## InGaZnO$_4$ in the amorphous state, O atom (bonded to 2 In and 1 Ga; to 3 In and 1 Ga without the defect; 1.97 Å from the defect) at interstitial H (charge -1; as a hydroxyl; nearest metals Zn at 2.4 Å, In at 2.6 Å, In at 2.6 Å, Zn at 2.8 Å and In at 3.2 Å)
r²SCAN results
remark: such values missed their lab check; a learned potential made the glass; it may ionize in a larger cell; metals trap two of the electrons, and in HSE06 such forms are almost never as stable as charge +1; includes a lasting rearrangement of the glass
¹⁷O quadrupolar coupling constant C_Q: 3.13 MHz
quadrupolar asymmetry: 0.33